Computed values

compound; space group; theory; remark; result
V3Zn; Pm-3n, No. 223; r²SCAN; -; "max. atomic moment 1.17 μB; saturation magnetic polarisation Js 0.00 T; unsigned degree of spin polarisation at EF 0.00 %; magnetic energy difference ΔE = E_other − EFM (lowest-energy other order) -17 meV per magnetic atom"
Fe9ZnGe2; I4/mmm, No. 139; r²SCAN; -; "max. atomic moment 2.71 μB; saturation magnetic polarisation Js 1.84 T; unsigned degree of spin polarisation at EF 26 %; magnetic energy difference ΔE = E_other − EFM (lowest-energy other order) 72 meV per magnetic atom"
Li2Ni2C; P4/mmm, No. 123; r²SCAN; -; "max. atomic moment 0.36 μB; saturation magnetic polarisation Js 0.17 T; unsigned degree of spin polarisation at EF 7 %; magnetic energy difference ΔE = E_other − EFM (lowest-energy other order) 9 meV per magnetic atom"
Ca3Ti2Si3O12 garnet; -; r²SCAN; the magnetic order is undecided; "max. atomic moment 0.70 μB; saturation magnetic polarisation Js 0.00 T; magnetic energy difference ΔE = E_other − EFM (lowest-energy other order) -3 meV per magnetic atom"
Ni12Ga3Sn; P4/mmm; r²SCAN; the magnetic order is undecided; "max. atomic moment 0.42 μB; saturation magnetic polarisation Js 0.20 T; unsigned degree of spin polarisation at EF 62 %; magnetic energy difference ΔE = E_other − EFM (lowest-energy other order) 0.0 meV per magnetic atom"
Tc2Si; Pnma, No. 62; r²SCAN; the magnetic order is undecided; "max. atomic moment 0.38 μB; saturation magnetic polarisation Js 0.00 T; unsigned degree of spin polarisation at EF 0.00 %; magnetic energy difference ΔE = E_other − EFM (lowest-energy other order) -2 meV per magnetic atom"
ZrFe4Si2; Pnnm; r²SCAN; -; "max. atomic moment 2.58 μB; saturation magnetic polarisation Js 1.15 T; unsigned degree of spin polarisation at EF 4 %; magnetic energy difference ΔE = E_other − EFM (lowest-energy other order) 4 meV per magnetic atom"
La2CoIrO6; P21/c, No. 14; r²SCAN; -; "max. atomic moment 2.61 μB; saturation magnetic polarisation Js 0.37 T; unsigned degree of spin polarisation at EF 100 %; magnetic energy difference ΔE = E_other − EFM (lowest-energy other order) 6 meV per magnetic atom"
Sr5Mn5O13; P4/m, No. 83; r2SCAN+U; -; "max. atomic moment 3.20 μB; saturation magnetic polarisation Js 0.00 T; magnetic energy difference ΔE = E_other − EFM (lowest-energy other order) -24 meV per magnetic atom"
Cu11Mn13O32; R32, No. 155; r2SCAN+U; -; "max. atomic moment 4.16 μB; saturation magnetic polarisation Js 0.57 T; magnetic energy difference ΔE = E_other − EFM (lowest-energy other order) -21 meV per magnetic atom"
BaSr2O; Fd-3m, No. 227; r²SCAN; -; "max. atomic moment 0.36 μB; saturation magnetic polarisation Js 0.00 T; unsigned degree of spin polarisation at EF 0.00 %; magnetic energy difference ΔE = E_other − EFM (lowest-energy other order) -54 meV per magnetic atom"
LaNi5H7; Cmc21; r²SCAN; the magnetic order is undecided; "max. atomic moment 0.28 μB; saturation magnetic polarisation Js 0.09 T; unsigned degree of spin polarisation at EF 15 %; magnetic energy difference ΔE = E_other − EFM (lowest-energy other order) 1.5 meV per magnetic atom"